We ran DFT (r2SCAN) on a Ga atom (neighbours O at 1.87, 1.88, 2.02, 2.03 and 2.09 Å; nearest metal In at 3.03 Å; 2.71 Å from the defect) at interstitial H (charge +1; as a hydroxyl; nearest metals In at 2.5 Å, In at 2.7 Å, In at 2.7 Å, Ga at 2.7 Å and Ga at 2.8 Å) in InGaZnO4 (amorphous) (remark: such values missed their lab check; a learned potential made the glass) and found that its ⁷¹Ga NMR quadrupolar coupling parameter C_Q is -10.8 MHz and its quadrupolar asymmetry is 0.53.